Simulation summary

(10-10) trigonal MgCd2Zn3O6 surface in P31m, No. 157, thickness t = 10.2 Å by r²SCAN -> electron affinity 4.4 eV
SnSb2Te4 in R-3m, sheet, 1 layer by TPSS -> electron affinity 4.2 eV
hexagonal BN in P-6m2, No. 187, two-dimensional (2D) nanosheet, 2 ML by DFT-LDA (remark: doubtful) -> E_vac − E_VBM 6.1 eV
monoclinic Li2ZrO3 in C2/c, (010) surface, 4.5 Å film by r²SCAN (remark: doubtful: it includes the strain energy of another functional's geometry) -> specific surface energy 2.9 J m-2